First-principles data

## Ti on Hf's site near the interface of monoclinic HfO2(001) on amorphous SiO2, 0.8 Å into the monoclinic HfO2 from interface 2, at a site bonded to 7 O
TASK results
remark: one site in one model; the same calculation in HSE06 missed its lab check
(0/-1) charge transition level above the VBM of monoclinic HfO2: 4.43 eV